With harmonic transition-state theory on rev-vdW-DF2, we obtain for the reaction Ru(chd)(CO)3* → Ru(cyclo[CH2CHCHCHCHCH])(CO)3* + H* on Ru(0001) precovered with 3.8 NH per nm² (1.59 nm² cell, chd: 1,3-cyclohexadiene) (remark: this method missed its lab check on clean surfaces' barriers; may be too fast, as any rise to the separated fragments isn't counted) a log10 of the forward rate constant in s⁻¹ (200 °C) of 8.5, a log10 of the forward rate constant in s⁻¹ (300 °C) of 9.4, a log10 of the forward rate constant in s⁻¹ (400 °C) of 10.1 and a log10 of the reaction probability per collision from the gas (300 °C, if the layer doesn't block it) of 0.0.
With harmonic transition-state theory on optB88-vdW//rev-vdW-DF2, we obtain for the reaction CH3CH2OH* → CH3CH2O* + H* on Mo(110) precovered with 10.7 F per nm² (1.12 nm² cell) (remark: the same calculation in rev-vdW-DF2 missed its lab check on clean surfaces' barriers; the layer has a lower arrangement that the search missed; the barrier may be too high, as the path starts above the reactants' lowest state) a log10 of the forward rate constant in s⁻¹ (200 °C) of 5.7, a log10 of the forward rate constant in s⁻¹ (300 °C) of 7.1, a log10 of the forward rate constant in s⁻¹ (400 °C) of 8.0 and a log10 of the backward rate constant in s⁻¹ (300 °C, per site at unit coverages) of -2.8.
Calculations on the surface reaction CCHCCHCO_ads → CHCCHC_ads + CO_ads over Rh(111) with harmonic transition-state theory on RPBE//rev-vdW-DF2 yield a log10 of the forward rate constant in s⁻¹ (200 °C) of 8.2, a log10 of the forward rate constant in s⁻¹ (300 °C) of 9.2, a log10 of the forward rate constant in s⁻¹ (400 °C) of 10.0 and a log10 of the backward rate constant in s⁻¹ (300 °C, per site at unit coverages) of 1.3.